clean (110)-oriented GaAs surface, surface Ga atom (bonded to 3 As, and to C of the adsorbate; 0.3 Å below the adsorbate-free surface's top heavy atom) beside intact adsorbed AlMe3, θ = 0.74 nm⁻² by r2SCAN ΔSCF on r2SCAN+rVV10 geometries (remark: its lab check passed, but had no case like this) -> Ga 2p3/2 BE shift from the substrate signal -0.36 eV, initial-state term of ΔEB(Ga 2p3/2) relative to the substrate line -0.60 eV, final-state contribution to the Ga 2p3/2 core-level shift relative to the substrate peak 0.24 eV
Si dangling bond back-bonded to three Si atoms near the Al2O3/Si(001) interface, 0.5 Å into the Si from interface 2, the lower (001) face of Si against Al2O3, total charge 0, reaction: Si-H + H2O → Si-OH + H2 by r2SCAN+rVV10 (remark: one path at one site in one model; not checked against measurements) -> backward barrier 2.14 eV
interstitial O near the interface of HfO2/SiO2 on Si(001), 0.9 Å into the amorphous HfO2 from interface 2, the first interface of SiO2 with HfO2, bonded to 1 Hf + 1 O + 1 Si at charge 0, bonded to 1 Hf + 2 Si at charge -2 by TASK (remark: one site in one model; one charge is only metastable; includes a wider rearrangement of the stack; the defect moves or rebonds away from this site; not converged with the cell's size; its depth differs with its charge; the same calculation in HSE06 missed its lab check) -> Fermi energy relative to the Si VBM at which charge states 0 and -1 are equally stable -0.46 eV, Fermi energy relative to the Si VBM at which charge states 0 and -2 are equally stable -1.56 eV, Fermi energy relative to the Si VBM at which charge states -1 and -2 are equally stable -2.65 eV
beta-Ga2O3, O_i-H_i complex, overall spin moment 0 μB when the defect charge is +1, 1 μB when it is 0 by DD-r2SCAN (remark: a lower electronic state was found; one charge is never the lowest (negative U); such values missed their lab check) -> reorganization energy in charge state +1, from the optimized geometry of charge state 0 3.49 eV
N_O defect near the interface of SiO2 with the polar faces of Al0.25Ga0.75N, a-SiO2, 2.2 Å from interface 1 on metal-polar Al0.25Ga0.75N(0001), site with 2 Si neighbours by HSE06 hybrid DFT (remark: one site in one model; this method missed its lab check) -> isotropic 14N hyperfine parameter at the most spin-polarized atom in charge state 0 28.1 MHz
gas-phase reaction TaBr3I2 + HI → TaBr2I3 + HBr by PBE0-D3(BJ)//ωB97X-D3(BJ) (remark: the same calculation in ωB97M-V missed its lab check on activation energies; the saddle lies below the separated products) -> ΔH‡ (298 K, singlet path, vs. separated reactants) 8.0 kJ mol⁻¹
(In, Y) co-doped layered hexagonal AlN with 8.33% In and 8.33% Y on the cation sites, layers held flat, zero pressure, one Al40In4Y4N48 SQS by r2SCAN+rVV10 -> volume per cation site 21.45 Å³, c/a axial ratio 1.282
O vacancy with added N near the interface of orthorhombic HfO2(100) on amorphous SiO2, d = 0.7 Å from interface 1, in the o-HfO2 region by HSE06 hybrid DFT (remark: one site in one model) -> total spin magnetic moment (q = -1) 0.00 μB, closest-neighbor bond length of the N atom, to Hf, charge state -1 1.975 Å, IAO charge on the nitrogen atom (q = -1) -0.88 e
Cl adsorbed on clean In0.5Ga0.5As(110), coverage 8.2 nm⁻², removal of one surface atom as AsCl3(g), surface unit cell of 1.46 nm² by rev-vdW-DF2//r2SCAN+rVV10 (remark: not checked against measurements; a rebuilt layer, which a real surface needn't reach; an upper bound; the alloy is an ordered stand-in) -> ΔE_rem (minimum over sites found, any ligands supplied by the surface) 2.38 eV
amorphous ternary oxide containing indium and zinc in a mole ratio of 1 to 2, In atom (bonded to 5 O; 3.63 Å from the defect) at an O vacancy holding one H (charge +1; as H on metal; the missing O was bonded to 2 In and 2 Zn; nearest metals Zn at 2.0 Å, In at 2.1 Å, Zn at 2.1 Å, In at 2.5 Å and Zn at 2.9 Å) by LAK on r2SCAN geometries (remark: such values missed their lab check, which had only other elements; a learned potential made the glass) -> nuclear quadrupole interaction constant C_Q(¹¹⁵In) -215 MHz
a Si vacancy near the interface of SiO2 on Si(111), 1.5 Å into the Si from interface 2, at a site bonded to 4 Si by HSE06 hybrid DFT (remark: one site in one model; the carrier is trapped on other atoms nearby) -> total spin magnetic moment (q = -1) 1 μB, d_min(Si–Si) across the vacancy, q = -1 2.33 Å, Hirshfeld spin on the main spin-bearing atom, Si, q = -1 0.25 μB
vacant Ge site near the boundary between GeO2 and a Ge(001) substrate, interface 1, 7.9 Å deep in Ge, site with Ge coordination number 4, μe at the VBM of Ge, Ge as the atomic reservoir by r2SCAN meta-GGA (remark: one site in one model; a nearby site is lower; a lower state of another sort isn't counted; not checked against measurements) -> formation energy, charge state -4 4.02 eV
amorphous In-Ga-Zn oxide (In:Ga:Zn = 2:1:2), In atom (bonded to 5 O; to 4 O without the defect; 2.66 Å from the defect) at interstitial H (charge +1; as a hydroxyl; nearest metals Zn at 2.4 Å, In at 2.7 Å, In at 2.7 Å, In at 2.8 Å and Zn at 2.9 Å) by HSE06 on r2SCAN geometries (remark: such values missed their lab check, which had only other elements; a learned potential made the glass) -> nuclear quadrupole interaction constant C_Q(¹¹⁵In) 93 MHz
GaAl3P4 (space group P-43m, No. 215), Cd_Al, ordered alloy by DD-RSH-CAM (remark: not converged with the cell's size; this method missed its lab check on levels) -> PL band width W(300 K) for electron capture by the 0 state 0.28 eV
CH3CHCH2* → CH3CHCH* + H* over the clean Al-terminated D023-ZrAl3(110) surface by r2SCAN+rVV10//rev-vdW-DF2 (remark: not checked against measurements) -> reaction energy for separately adsorbed reactants and products 0.01 eV
amorphous SiO2 with 4.1 F per nm², etch step (*O)SiF3 + HCl(g) → *OH + SiClF3(g) (HCl breaking the last Si-O back bond; once the site has reacted with 2 HF), at the Si that starts bonded to F at 1.56, F at 1.57, F at 1.57 and O at 1.60 Å, whose 1.60 Å bond breaks, 1.45 nm² cell by HSE06-D3(BJ)//r2SCAN+rVV10 with a CCSD(T) cluster correction (remark: r2SCAN+rVV10 missed its lab check on barriers; one patch of a glass that a learned potential made; one site of one small amorphous model; the surface is metastable, as it has a lower form) -> Ea (from the adsorbed state) 1.72 eV, E(TS) − E(separated reactants) 1.51 eV, reverse activation barrier with respect to the adsorbed final state 1.28 eV, max(E_later − E_earlier) over all pairs of states on the reaction pathway, desorption included 1.72 eV
the reactant complex of the gas-phase abstraction IrH(CO)4 + O → Ir(CO)4 + OH, triplet by PW6B95-D3(BJ)//ωB97X-D3(BJ) (remark: not checked against measurements; strong spin-orbit coupling is left out) -> ΔH(298 K) relative to separated reactants -31.1 kJ mol⁻¹
the gas-phase oxidative addition RhCp + HF → RhHCpF by ωB97X-D3(BJ) -> Hirshfeld charge of the rhodium atom in the product 0.37 e
surface reaction Si2H6* → SiH3SiH2* + H* on silicon-terminated tetragonal MoSi2(112) precovered with 2.4 (CH3)3CN/nm², 1.65 nm² surface supercell by RPBE//rev-vdW-DF2 (remark: not checked against measurements) -> reaction energy for separately adsorbed reactants and products -0.21 eV
HfC (space group Fm-3m, No. 225), Cl_i, energetically most favorable site, Cl dislodges C and takes its place, 6 Hf and 2 C around Cl, host C moved off regular sites by r2SCAN meta-GGA -> Cl Bader charge -0.90 e, QTAIM atomic basin volume of Cl 16.3 Å³
gas-phase protolysis MnCp2 + CH3OH → Mn(CH3O)Cp + CpH by ωB97X-D3(BJ) -> internuclear distance of the reacting H–O bond in the second reactant 0.96 Å, H-O Mayer BO (reacting bond, reactant 2) 0.98
reaction 6 Al(C2H5)3(g) + 1/2 [ScI3]2(g) → Al3Sc(s) + 3 Al(C2H5)2I(g) + 6 C2H4(g) + 6 C2H6(g) by rev-vdW-DF2 (remark: this method missed its lab check, putting depositions too far uphill) -> reaction energy without zero-point or thermal corrections 0.50 eV, thermodynamic driving force as ΔG of reaction at 200 °C, each gas at 1 bar -4.68 eV, thermodynamic driving force as ΔG of reaction at 300 °C, each gas at 1 bar -5.70 eV, thermodynamic driving force as ΔG of reaction at 400 °C, each gas at 1 bar -6.68 eV
amorphous In-Ga-Zn-O (In:Ga:Zn = 3:1:1), O atom (bonded to 1 In, 1 Ga and 1 Zn; 2.97 Å from the defect) at an O vacancy holding one H (charge -1; as H on metal; the missing O was bonded to 4 In; nearest metals In at 2.2 Å, In at 2.3 Å, In at 2.5 Å, In at 2.6 Å and Ga at 3.5 Å) by r2SCAN meta-GGA (remark: such values missed their lab check; a learned potential made the glass; it may ionize in a larger cell; metals trap two of the electrons, and in HSE06 such forms are almost never as stable as charge +1) -> ¹⁷O quadrupolar coupling constant C_Q 6.11 MHz, electric-field-gradient (EFG) asymmetry η 0.20
gas-phase e⁻ + WCl5(C5H5N) → [WCl4(C5H5N)]⁺ + Cl + 2 e⁻, py: pyridine by ωB97M-V//ωB97X-D3(BJ) (remark: not checked against measurements) -> thermodynamic threshold (T = 0 K) 10.07 eV
F-covered GaN(0001) having three F atoms for each four uppermost Ga, etch step *GaF2 + HF(g) → *GaF2-F + H (on 1 N) (HF splitting its H-F bond), surface unit cell of 1.05 nm² by r2SCAN+rVV10 (remark: the polar slab has an unscreened field) -> ZPE correction to Ea (from the adsorbed state) -0.07 eV, zero-point vibrational energy correction to the TS energy, with separated reactants as the zero of energy -0.01 eV, zero-point correction to the adsorption energy before reaction 0.06 eV
B1 MgO, H_i-Sc_Mg complex, charge +1, spin 1/2, about C3v symmetry, nucleus: Sc with 1 H at 1.93 Å and 6 O at 2.11 to 2.13 Å, part of the defect, 1.93 Å from the atom with the most spin by HSE06 hybrid DFT (remark: transition-metal guests' couplings missed their lab check; this charge is never the stable one) -> ⁴⁵Sc principal hyperfine coupling constant (smallest in magnitude) 4.15 MHz, intermediate-magnitude principal value of the ⁴⁵Sc hyperfine tensor -18.7 MHz, scandium-45 principal hyperfine parameter of greatest magnitude -18.7 MHz, core contribution to the ⁴⁵Sc Fermi contact term -9.15 MHz
polar orthorhombic (Pca21) Hf0.5Zr0.5O2, (101) film at -3% biaxial strain, one quasi-random Hf16Zr16O64 cell, uniform polarization reversal with the polar and spacer layers swapping roles by GGA-PBEsol (remark: the same calculation in r2SCAN+rVV10 missed its lab check; probably an upper bound; real films switch at far lower fields) -> intrinsic coercive field from the maximum slope of the switching path, forward 16.7 MV/cm, intrinsic coercive field for backward switching, from the steepest slope of the energy path 13.2 MV/cm
HfZrO4 (space group Pc, No. 7), Y_Zr-La_Zr complex, polar orthorhombic phase, Hf and Zr in alternate (001) planes, charge -1, spin 1/2, about C1 symmetry, nucleus: Zr with 7 O at 2.05 to 2.21 Å, 3.11 Å from the atom with the most spin by PBEsol on HSE06 geometries (remark: this charge is never the stable one) -> ⁹¹Zr quadrupole coupling constant CQ 12.0 MHz, local spin population from Voronoi analysis -0.006 electrons
the reaction Mo((CH3)3CN)2Cl* + Al(CH3)3Cl* → Mo((CH3)3CN)2(CH3)Cl* + Al(CH3)2Cl* on Mo(110) by harmonic transition-state theory on r2SCAN+rVV10//rev-vdW-DF2 (remark: the same calculation in rev-vdW-DF2 missed its lab check on barriers; a ligand is bound by another atom than usual; the path may rise further; only an estimate, as no saddle converged; further bonds break past the saddle) -> log10 of the reverse rate coefficient in s⁻¹ per surface site at 300 °C, for unit coverages of the reacting species -1.6
dissociation of SiClF3* into SiClF2* and F* on the Si-terminated HfSi(210) surface (lattice parameters b < c < a) by harmonic transition-state theory on RPBE//rev-vdW-DF2 (remark: DFT didn't follow the whole path; the reactant is unbound in this method, so this means little) -> log10(kf/s⁻¹) at 200 °C 7.6, log10(kf/s⁻¹) at 300 °C 8.3, log10(kf/s⁻¹) at 400 °C 8.9
α-Al2O3 (space group R-3c, No. 167), C_O-C_O complex, charge -1, spin 1/2, about C1 symmetry, nucleus: C with 1 C at 1.59 Å and 3 Al at 1.94 to 1.99 Å, part of the defect and with the most spin by HSE06 hybrid DFT -> smallest-magnitude principal value of the ¹³C hyperfine tensor 0.78 MHz, intermediate-magnitude principal value of the ¹³C hyperfine tensor 1.38 MHz, largest-magnitude principal value of the ¹³C hyperfine tensor 150 MHz, core contribution to A_iso(¹³C) -55.4 MHz
bare W2N(001) crystallizing in the tetragonal β-Mo2N type, ordered monolayer of the carboxylic acid C5H10O2 (R-COOH → RCOO* + ½ H2, R = butyl) by r2SCAN+rVV10 on rev-vdW-DF2 geometries (remark: not checked against measurements; the uncoated surface has a lower, rebuilt form; a small difference, which magnifies errors) -> reaction energy per additional molecule as coverage goes from 3.64 to 5.46 nm⁻² (negative if favourable) -3.4 eV